At the r²SCAN level, orthorhombic Sc5ON4 (Immm) shows a shortest Sc–N distance of 2.17 angstrom and a shortest Sc–O distance of 2.24 angstrom.
According to r²SCAN, rhombohedral La2SeF4 (R-3m) has a shortest La–F distance of 2.42 angstrom and a shortest La–Se distance of 3.21 angstrom.
At the r²SCAN level, monoclinic FeNiSb6 (C2/m) shows a shortest Fe–Sb distance of 2.51 angstrom and a shortest Ni–Sb distance of 2.56 angstrom.
At the r²SCAN level, orthorhombic YMg3Cu (Cmmm) shows a shortest Mg–Cu distance of 2.60 angstrom and a shortest Y–Cu distance of 2.95 angstrom.